## zinc blende Si0.5Ge0.5
PBE0 results
remark: doubtful: it includes the strain energy of another functional's geometry
ΔE_mix vs. Fd-3m Ge and Fd-3m Si: 14.50 meV/atom

## SiGe7 in P-43m
PET-OMat-S (machine-learned potential) results
ΔE_mix vs. Fd-3m Ge and Fd-3m Si: 9.893 meV/atom